Formula	Theory	Hf-N distance in the transition state (breaking bond) [Å]	Magnitude of the transition state's imaginary frequency (rigid slab) [cm-1]	Net Bader charge on the adsorbate in the transition state [e]	Zero-point correction to the forward barrier [eV]
reaction Hf(N(CH3)2)2CpN* → Hf(N(CH3)2)CpN* + N(CH3)2* on Hf/N-terminated HfN(100)	rev-vdW-DF2	3.57	102	-1.45	-0.06